1. LiHoS2 (R-3m, No. 166): PBE shear modulus G 29 GPa, elastic modulus 72 GPa
2. Mn2SbI (P-6m2, No. 187): r²SCAN+rVV10 enthalpy of formation -0.24 eV per atom
3. Rb2CuAuCl6 (I4/mmm, No. 139): HSE06 computed bandgap 0.65 eV
4. BaIrF6 (R-3m): PBE enthalpy of formation -2.45 eV per atom